Computed values

transition-state theory on optB88-vdW//r2SCAN+rVV10 run on amorphous HfO2 with 6.7 OH per nm², (cyclopentadienyl)trimethoxohafnium adsorbed on a full inhibitor layer of acetic acid (bound by AcOH + OH* → C2H3O2* + H2O; 6.7 per nm²), less one molecule per cell,, 1.19 nm² cell, gas at 10 Pa (remark: not checked against measurements; one patch of a glass that a learned potential made; with estimated vibrations) finished: log10 of the fractional coverage of physisorbed or chemisorbed intact molecules in equilibrium with the gas at 250 °C, not counting reactions = -6.0